First-principles data

Task: estimate the r2SCAN+rVV10 result for a Hf atom (in C6H18HfN3; bonded to 3 N, and to 2 Mo of the surface) of the adsorbed product of the step Hf(NMe2)4 → Hf(NMe2)3* + NMe2* on bare Mo(110) (coverage 0.89 per nm²) (remark: the product may have lower forms).
Answer: shortest Hf–N bond 2.05 Å, max. Hf-N bond distance 2.16 Å, minimum Hf–Mo bond distance to the substrate 2.82 Å, longest Hf–Mo(surf) bond length 3.49 Å and vertical position with respect to the top non-H surface atom prior to adsorption 2.5 Å